Calculated properties

## AlTaO4 in I41md
r2SCAN results
average on-site IFC (Al): 262 N/m
average on-site IFC (Ta): 517 N/m
average on-site IFC (O): 261 N/m

## MgNiCo3O8 in R-3m
r2SCAN+U results
average on-site IFC (Mg): 192 N/m
average on-site IFC (Ni): 191 N/m
average on-site IFC (Co): 527 N/m
average on-site IFC (O): 229 N/m

## Na2S4O6·2H2O in C2, No. 5
r2SCAN results
average on-site IFC (Na): 53 N/m
average on-site IFC (H): 286 N/m
average on-site IFC (S): 657 N/m
average on-site IFC (O): 423 N/m

## BaSiN2 in Cmce, No. 64
r2SCAN results
average on-site IFC (Ba): 99 N/m
average on-site IFC (Si): 545 N/m
average on-site IFC (N): 304 N/m

## gibbsite alumina trihydrate
r2SCAN+rVV10 results
average on-site IFC (Al): 363 N/m
average on-site IFC (O): 438 N/m
average on-site IFC (H): 268 N/m

## Ti2Ga3 in P4/m, No. 83
r2SCAN results
average on-site IFC (Ti): 158 N/m
average on-site IFC (Ga): 117 N/m

## ZnAuF5 in P-1, No. 2
r2SCAN results
average on-site IFC (Zn): 179 N/m
average on-site IFC (Au): 558 N/m
average on-site IFC (F): 143 N/m

## MnGa2Te3S in P1, No. 1
r2SCAN+rVV10 results
average on-site IFC (Mn): 94 N/m
average on-site IFC (Ga): 136 N/m
average on-site IFC (Te): 112 N/m
average on-site IFC (S): 124 N/m

## Li2B2S5 in Cmcm
r2SCAN results
average on-site IFC (Li): 30 N/m
average on-site IFC (B): 327 N/m
average on-site IFC (S): 199 N/m

## K2MgMo2O8·2H2O in P-1, No. 2
r2SCAN results
average on-site IFC (K): 44 N/m
average on-site IFC (Mg): 147 N/m
average on-site IFC (Mo): 994 N/m
average on-site IFC (O): 317 N/m
average on-site IFC (H): 256 N/m

## WP3O9 in Cc, No. 9
r2SCAN+U results
average on-site IFC (W): 409 N/m
average on-site IFC (P): 1044 N/m
average on-site IFC (O): 408 N/m

## Ca2FeNbO6 in P2_1/c, No. 14
r2SCAN+U results
average on-site IFC (Ca): 120 N/m
average on-site IFC (Fe): 230 N/m
average on-site IFC (Nb): 456 N/m
average on-site IFC (O): 185 N/m

## A15 Ti3Sb
r2SCAN results
average on-site IFC (Ti): 118 N/m
average on-site IFC (Sb): 142 N/m

## monoclinic sodium dodecahydrododecaborate
r2SCAN results
average on-site IFC (Na): 26 N/m
average on-site IFC (B): 446 N/m
average on-site IFC (H): 152 N/m

## Ca2Cu2Ga in Immm, No. 71
r2SCAN results
average on-site IFC (Ca): 63 N/m
average on-site IFC (Cu): 59 N/m
average on-site IFC (Ga): 78 N/m

## Ba6TeS5 in C2/m, No. 12
r2SCAN+rVV10 results
average on-site IFC (Ba): 70 N/m
average on-site IFC (Te): 78 N/m
average on-site IFC (S): 57 N/m

## norsethite barium magnesium carbonate in R-3c, No. 167
r2SCAN results
average on-site IFC (Ba): 89 N/m
average on-site IFC (Mg): 162 N/m
average on-site IFC (C): 910 N/m
average on-site IFC (O): 397 N/m

## Sc3GaN in Pm-3m, No. 221
r2SCAN results
average on-site IFC (Sc): 156 N/m
average on-site IFC (Ga): 81 N/m
average on-site IFC (N): 205 N/m

## NaY(SO4)2 in P21/m
r2SCAN results
average on-site IFC (Na): 43 N/m
average on-site IFC (Y): 228 N/m
average on-site IFC (S): 1262 N/m
average on-site IFC (O): 370 N/m

## Cu2CdSnSeS3 in Cm, No. 8
r2SCAN results
average on-site IFC (Cu): 55 N/m
average on-site IFC (Cd): 90 N/m
average on-site IFC (Sn): 196 N/m
average on-site IFC (Se): 127 N/m
average on-site IFC (S): 134 N/m

## Pd2O2F3 in C2/c, No. 15
r2SCAN results
average on-site IFC (Pd): 468 N/m
average on-site IFC (O): 228 N/m
average on-site IFC (F): 120 N/m

## Mg3MnO2(BO3)2 in C2/m, No. 12
r2SCAN+U results
average on-site IFC (Mg): 180 N/m
average on-site IFC (Mn): 445 N/m
average on-site IFC (B): 626 N/m
average on-site IFC (O): 319 N/m

## Li2(OH)I in Pnma
r2SCAN results
average on-site IFC (Li): 64 N/m
average on-site IFC (O): 359 N/m
average on-site IFC (H): 274 N/m
average on-site IFC (I): 36 N/m

## Sb4Te3 in R-3m, No. 166
r2SCAN+rVV10 results
average on-site IFC (Sb): 78 N/m
average on-site IFC (Te): 65 N/m